Computed values

1. Hf₂InN (P6₃/mmc), isolated Se solute atom: r²SCAN E_sol(Se_N) 0.25 eV, solution energy of Se on the N site at saturation 2.65 eV, Se_N defect relaxation volume ΔV_rel 17.9 Å^3
2. K₂SnSe₂ (P2₁/c): r²SCAN+rVV10 shear elastic modulus 7 GPa, Young's modulus E 19 GPa
3. Ag₂BeSiSe₄ (I4̄): r²SCAN magnetic moment per atom 0.00 μB/atom
4. Cu₂ZnSiTe₃S (P1): r²SCAN bulk elastic modulus 62 GPa
5. Mg₂CdTeSe₂ (Imm2): G0W0 from r²SCAN (with r²SCAN's spin-orbit coupling added) calculated G0W0+SOC direct band gap 2.89 eV, calculated offset of the smallest direct gap above the band gap in G0W0 with SOC 0.00 eV
6. In₂SbSe (P4/mmm), (110) facet: r²SCAN adsorption energy of intact H₂O (r²SCAN) -0.32 eV
7. calcium ferrite-type CaAl₂O₄: r²SCAN hole self-trapping energy 0.73 eV, STH level depth 2.08 eV
8. n = 3 Ruddlesden–Popper Sr₄Ti₃O₁₀, start: r²SCAN: G0W0 from r²SCAN smallest direct quasiparticle gap from G0W0 on top of r2SCAN 4.11 eV, energy of the minimum direct gap above E_g in r²SCAN-based G₀W₀ 0.43 eV
9. johachidolite CaAlB₃O₇: HSE06 calculated minimum direct band gap 7.26 eV
10. Nb2As4O15 (P21), (111) surface: r²SCAN surface energy σ 0.67 J m-2
11. Ta₆CN₂ (P3̄1m), Bᵢ center: r²SCAN E_b of one added B atom -0.08 eV, effective volume of one added boron atom 6.3 Å^3, total magnetic moment of the cell with one extra B atom relative to the pristine cell 0.00 μ_B
12. Ta3N5 (Cmcm), interstitial N: the study of a defect (r²SCAN, against HSE06's band edges) defect formation energy at mid-gap under the most favorable growth conditions 3.07 eV, formation energy of the interstitial with the Fermi level at midgap, referenced to the pure element 2.05 eV
13. Zr₄CdC₃ (P6₃/mmc): r²SCAN bulk elastic modulus 147 GPa
14. La₂TlN (Cmcm), (111) facet: r²SCAN work function Φ 3.19 eV
15. Rb₂NaSbCl₆ (Fm3̄m): HSE06 calculated minimum direct band gap 4.09 eV, calculated band gap with SOC 3.80 eV
16. zinc-blende ZnS (F-43m): TASK calculated energy gap 3.86 eV; vs experiment: band gap = 3.66 eV (zincblende, 300 K)
17. Ni2Ga3Ge (R3m), (01-15) surface, no spin: r²SCAN surface energy σ 1.28 J m-2
18. Cu₂ZnSnTe₂Se₂ (C2): HSE06 calculated minimum direct band gap 0.57 eV
19. LiGeTaO₅ (C2/c), (112̄) facet: r²SCAN surface energy σ 1.05 J m-2
20. FeRh4Ge2 (I4/mmm), (110) surface, slab: large: RPBE H adsorption energy (RPBE) -0.30 eV, S adsorption energy (RPBE) -1.494 eV, ΔE_H* − ΔE_S* (RPBE) 1.19 eV
21. YZr₅N₄ (C2/m): PBEsol magnetic moment per atom 0.00 μB/atom
22. TiSe₃ (P2₁/m): r²SCAN+D4 ρ 5.38 g/cm^3, ΔE vs. competing phases 14 meV/atom
23. rhombohedral BaCN₂, (112̄0) facet: r²SCAN surface energy σ 0.23 J m-2
24. Hf₂Ni₇ (C2/m): r²SCAN atomic volume 12.4 Å^3/atom
25. ZrMnIr (Imma), V_Ir× center, Ir-rich: r²SCAN E_f 3.79 eV
26. Sc₂Cu₁₇ (R3̄m), (101̄1) facet: r²SCAN surface energy σ 1.56 J m-2
27. MnCoGe (P6₃mc): r²SCAN atomic volume 12.9 Å^3/atom
28. SrZr3N4 (Pm-3m): RPA on RPBE's orbitals, for r²SCAN+rVV10's lowest face RPA surface energy 0.90 J m-2
29. SrMg(CO3)2 (R-3): r²SCAN shear elastic modulus 38 GPa, Young's modulus E 100 GPa
30. Tm₂OS₂ (P2₁/c): r²SCAN atomic volume 18.3 Å^3/atom
31. bcc Zr, no spin: r²SCAN ρ 6.61 g/cm^3, cohesive energy 5.56 eV atom⁻¹, electronic density of states at the Fermi level N(E_F) 1.687 per eV per atom; vs experiment: Zr (P63/mmc): cohesive energy = 6.31 eV per atom (heat of atomization); Zr (β, Im-3m): density = 6.45 g/cm³ (high-temperature phase, first solid formed on freezing)
32. defect chalcopyrite ZnGa₂S₄ (I4̄), V_S× center, S-rich: r²SCAN E_f 2.89 eV